## Ta3Cu2 (I4/mmm)
PBEsol results
second-order elastic constant C33: 304.2 GPa
second-order elastic constant C44: 81.64 GPa
direction-averaged ω_p: 4.790 eV
intraband plasma frequency ω_p (E ∥ ab): 5.371 eV
orientationally averaged ρλ figure of merit: 10.65 10⁻¹⁶ Ω m²
in-plane ρ_0 × λ (⊥ c): 8.572 10⁻¹⁶ Ω m²

## CrNi4 (I4/m)
HSE06 results
second-order elastic constant C33: 311.9 GPa
second-order elastic constant C44: 141.8 GPa
ν_VRH: 0.331
longitudinal sound velocity v_l (polycrystalline): 6.303 km/s
polycrystalline transverse sound velocity: 3.165 km/s
Debye temperature from elastic constants: 483.6 K

## V3Te2 (I4/mmm, tetragonal)
rVV10 results
second-order elastic constant C33: 68.88 GPa
second-order elastic constant C44: 9.75 GPa
ν_VRH: 0.306

## hafnium titanate (I41/amd, tetragonal)
r²SCAN results
second-order elastic constant C33: 387.0 GPa
second-order elastic constant C44: 20.28 GPa
ν_VRH: 0.395
longitudinal sound velocity v_l (polycrystalline): 6.476 km/s
polycrystalline transverse sound velocity: 2.703 km/s
Debye temperature from elastic constants: 396.9 K

## Al6N5As (P31m)
PBEsol results
second-order elastic constant C33: 322.9 GPa
second-order elastic constant C44: 83.59 GPa
ν_VRH: 0.264
longitudinal sound velocity v_l (polycrystalline): 9.033 km/s
polycrystalline transverse sound velocity: 5.117 km/s
Debye temperature from elastic constants: 741.2 K

## ScHfO (P4/nmm, tetragonal)
HSE06 results
second-order elastic constant C33: 157.6 GPa
second-order elastic constant C44: 102.2 GPa
ν_VRH: 0.262
longitudinal sound velocity v_l (polycrystalline): 5.251 km/s
polycrystalline transverse sound velocity: 2.982 km/s
Debye temperature from elastic constants: 400.6 K

## InGa3Al2N6 (P-4m2)
PBEsol results
second-order elastic constant C33: 252.7 GPa
second-order elastic constant C44: 133.6 GPa
ν_VRH: 0.276
H_V (empirical estimate): 14.47 GPa
longitudinal sound velocity v_l (polycrystalline): 7.523 km/s
polycrystalline transverse sound velocity: 4.184 km/s

## Ti4Nb3 (R-3m, rhombohedral)
PBEsol results
second-order elastic constant C33: 183.5 GPa
second-order elastic constant C44: 17.04 GPa
ν_VRH: 0.412
longitudinal sound velocity v_l (polycrystalline): 5.065 km/s
polycrystalline transverse sound velocity: 1.959 km/s
Debye temperature from elastic constants: 257.9 K